Compound & Symmetry & Method & Result \\
\hline
TmTlS2 & R-3m & a thermal average over PBEsol's bands (fitted to HSE06's) & hole conductivity effective mass (HSE06 bands) 0.339 m_0 \\
Ti4K2O9 & C2/c & r2SCAN+U & K0 75 GPa \\
Bi4In8Ga4O21 & Cm & DFT (PBEsol) & G-modulus 45 GPa; elastic modulus (E) 121 GPa \\
rock salt MgS & Fm-3m & HSE06 hybrid DFT & calculated bandgap 3.82 eV \\